First-principles data

Calculations on W strained −1% glide, +1% normal with PBE in a virtual crystal yield a unstable fault energy of 2.08 J/m², a tetragonal shear modulus C′ of 166 GPa and a Peierls stress of 1.34 GPa.